DFT results

crystal; space group; system; functional; remark; result; measured
NiFe; Fmmm; -; LAK; -; "N(E) within ~0.4 eV of EF 0.678 states/eV per atom; degree of spin polarisation around EF -64.52 %; maximum atom-resolved spin moment 2.969 μ_B"; Fe0.5Ni0.5 (alloy, Fm-3m): ordered moment = 2.6 μB (for Fe, neutron diffraction and magnetometry)
PbSi5Ge6; P3m1; +1.5% [0001] uniaxial strain; AM05; -; N(E) within ~0.4 eV of EF 0.133 states/eV per atom; -
RuCoNi2Si8; R3m; +0.75% shear strain between [1-100] and [0001]; PBE; -; N(E) within ~0.4 eV of EF 0.279 states/eV per atom; -
Ga3NPAs; Cm; -; PBE; -; N(E) within ~0.4 eV of EF 0.029 states/eV per atom; -
NbMoN2; P-6; -; PBE; -; N(E) within ~0.4 eV of EF 0.481 states/eV per atom; -
Ru2PS2Br; P2_1; -; PBE; doubtful: the average over energy may be far from the value at the Fermi level itself, and can even change the other way; N(E) within ~0.4 eV of EF 0.206 states/eV per atom; -
Nb2Mo2S5Se3; P3m1; -; GFN1-xTB (tight binding); -; N(E) within ~0.4 eV of EF 0.572 states/eV per atom; -
V2Mo2Ge3Si5; Amm2; -; SCAN; -; N(E) within ~0.4 eV of EF 0.346 states/eV per atom; -
TiCo6Ge6; P6/mmm; -; LDA; -; N(E) within ~0.4 eV of EF 0.809 states/eV per atom; -
boron antimonide (BSb); I4/mmm; -; PBE; doubtful; N(E) within ~0.4 eV of EF 0.417 states/eV per atom; -
ferberite (iron(II) tungstate); P2/c; alternating spin-up and spin-down (001) planes; PBE; doubtful; "N(E) within ~0.4 eV of EF 0.543 states/eV per atom; relative energy vs. the run started from ferromagnetic order 72.31 meV per Fe atom"; -
Hf3ZrTi2N6; P-1; -; PBEsol; doubtful: it relaxed to a cell whose proportions differ from the given one's by over 8%; "N(E) within ~0.4 eV of EF 0.359 states/eV per atom; modulus of rigidity (Hill average) 171.7 GPa; VRH Young's modulus 426.5 GPa; Poisson's ratio (Voigt–Reuss–Hill average) 0.242; speed of sound (longitudinal, polycrystalline) 6.997 km s⁻¹; polycrystalline transverse sound velocity 4.082 km s⁻¹"; -
CsW3Cl9; P-3; -; r2SCAN; doubtful: the average over energy may be far from the value at the Fermi level itself, and can even change the other way; N(E) within ~0.4 eV of EF 0.358 states/eV per atom; -
InAuO; Cmme; -; LDA; -; N(E) within ~0.4 eV of EF 0.134 states/eV per atom; -
Sn3PbGe4Si4; Cm; +0.5% uniaxial strain along [010]; rev-vdW-DF2; -; N(E) within ~0.4 eV of EF 0.065 states/eV per atom; -
orthorhombic SRO; -; +2.4% (100) biaxial strain; PBE; -; N(E) within ~0.4 eV of EF 0.851 states/eV per atom; -
Co3Ni2Si10; C2/m; +2% [001] uniaxial strain; r2SCAN; -; "N(E) within ~0.4 eV of EF 0.202 states/eV per atom; total energy per atom referenced to zero strain 4.629 meV per atom; tension-positive uniaxial stress 5.742 GPa"; -
Ga5SbP2As4; R3; constrained to the Ga5AlP2As4 lattice; PBEsol; -; N(E) within ~0.4 eV of EF 0.243 states/eV per atom; -
Co3Ni5Si8; Pm; -; LDA; -; N(E) within ~0.4 eV of EF 0.337 states/eV per atom; -
Fe2CoNi; Pmm2; [001]–[010] shear strain: +3.6%; PBE; -; "N(E) within ~0.4 eV of EF 1.103 states/eV per atom; degree of spin polarisation around EF -23.69 %; maximum atom-resolved spin moment 2.506 μ_B"; -
SnMo3Te8; Pm; -; r2SCAN; -; N(E) within ~0.4 eV of EF 0.468 states/eV per atom; -
HfTi2VSe8; P2/m; -; PBEsol; doubtful: the average over energy may be far from the value at the Fermi level itself, and can even change the other way; N(E) within ~0.4 eV of EF 0.414 states/eV per atom; -
Ti3Nb3Al2C4; P-3m1; -; PBE; -; N(E) within ~0.4 eV of EF 0.318 states/eV per atom; -
MnCoPtPd; Pmm2; [100] axis strained by -1.5%, remaining dimensions unchanged; PBEsol; -; "N(E) within ~0.4 eV of EF 1.030 states/eV per atom; maximum atom-resolved spin moment 3.515 μ_B"; -
FeCo2NiSi8; P4/mmm; pressurized to 4 GPa; PBE; -; N(E) within ~0.4 eV of EF 0.365 states/eV per atom; -
TaSi5C4Ge2; P3m1; -; GFN1-xTB (tight binding); -; N(E) within ~0.4 eV of EF 0.357 states/eV per atom; -
Nb2S3Se; P-3m1; -; GFN1-xTB (tight binding); -; "N(E) within ~0.4 eV of EF 1.007 states/eV per atom; Γ-point frequency of the computational cell's topmost phonon branch 342.7 cm^-1; relative energy vs. the P-6m2 ordering with 15% heteroatomic pairs 23.36 meV per atom"; -
WMo2ReS8; P3m1; -; PBE; -; N(E) within ~0.4 eV of EF 0.255 states/eV per atom; -
Hf3NbS8; P2/m; +3% [010] uniaxial strain; PBE; doubtful; N(E) within ~0.4 eV of EF 0.268 states/eV per atom; -
HfTiV2O8; P2; -0.8% (001) biaxial strain; PBE; -; "N(E) within ~0.4 eV of EF 0.390 states/eV per atom; degree of spin polarisation around EF 97.05 %; maximum atom-resolved spin moment 1.076 μ_B; total energy per atom referenced to zero strain 1.436 meV per atom; direction-averaged in-plane stress σip (positive for tension) -2.221 GPa"; -
HfWTi2O8; Pm; -0.5% (001) biaxial strain; vdW-DF-C09; doubtful; N(E) within ~0.4 eV of EF 0.404 states/eV per atom; -
Ag2CuAl; C2/c; -; r2SCAN; -; N(E) within ~0.4 eV of EF 0.258 states/eV per atom; -